| Formula | Space group | Case | Method | Result |
|---|---|---|---|---|
| Zr<sub>2</sub>Sn | Pnma | neutral tin on the zirconium site (site 2 of 2), 24-atom cell, Zr-rich | DFT-PBEsol | formation energy 2.16 eV |
| VWAl | P3m1 | - | MS0 | density of states within about 0.2 eV of the Fermi level 0.385 states/eV per atom; mean Fermi velocity 4.244 10⁵ m/s |